Calculated properties

- cubic IrTiZn2(110) surface (F-43m), 6.5-Å-thick slab: r2SCAN+SOC (remark: doubtful: the cell's symmetry or starting geometry may have kept it from a lower structure) work function 4.53 eV
- Lu2Cu2In (P4/mbm), (100) surface, 3.6 Å film: BEEF-vdW work function 3.36 eV